Calculated properties

Within HSE06 + SOC, the junction between Al0.25Ga0.75As0.5P0.5 and Ge on a (110) Ge substrate (remark: this method failed a lab check: barrier for electrons) is found to have an electron barrier from the first layer into the second layer of -0.287 eV.

Within r2SCAN+rVV10, rhombohedral Sb (0001) on top of cubic Rb2PbCl6 (111) is found to have a shortest interfacial contact distance of 2.78 Å and an interface dipole potential of -1.75 eV.

hexagonal AlN (11-20) on top of tetragonal TiAl (101) was studied in r2SCAN+rVV10 (remark: this method missed its lab check), where its optical dielectric constant of the film along the surface normal equals 4.20.

Within DFT-r2SCAN, a Ru3Nb gate electrode on a-ZrO2 (remark: a learned potential made the glass) is found to have a Φm,vac (separated metal slab) of 4.239 eV and an unrelaxed W_sep of 2.511 J m-2.

Within dielectric-dependent PBE0, 4H-SiC covered by a-Be0.8Ca0.2O (remark: a learned potential made the glass) is found to have a calculated insulator bandgap Eg of 7.129 eV.

Cmcm TiSi2(010) on F-43m InP(110) was studied in r2SCAN+rVV10 with HSE06 band edges (remark: this method failed a lab check: a barrier's change between two metals on one substrate), where its ΦBn equals 0.45 eV and its ΦBp equals 0.94 eV.

Within DFT-r2SCAN, a Zr3Cu4Si2 contact on β-Ga2O3 (100) is found to have an interfacial energy σ of -2.58 J m-2.

S_Si substitutional impurity at the Er3Si5(0001)∥Si(111) interface (1.3 x 10^14 cm^-2) was studied in DFT-HSE06 (remark: a lone dopant may differ; an idealized interface; the same calculation in r2SCAN failed its lab check), where its ΔE_seg (bulk Si → interface) equals -2.16 eV, its dopant energy at the interface relative to that in bulk Er3Si5 equals 0.62 eV and its relative solute energy in bulk Er3Si5 (solute in bulk Si taken as zero) equals -2.78 eV.

an Os contact on α-Ga2O3 (11-20) was studied in r2SCAN with HSE06 band edges (remark: this method failed its lab check), where its ΦBn equals 1.30 eV and its ΦBp equals 3.33 eV.

Within r2SCAN+rVV10, Pnma ZrPtGe(100) on P42/nmc HfO2(001) is found to have a shortest interfacial contact distance of 2.12 Å and an interface dipole potential of -0.38 eV.

a Pt2Si contact on In2AsP (110) was studied in DFT-r2SCAN, where its interfacial energy σ equals 0.76 J m-2.

Within r2SCAN with hybrid band edges, GaN covered by a-Y0.8Mg0.2O1.4 (remark: a learned potential made the glass) is found to have a hole injection barrier of 1.029 eV.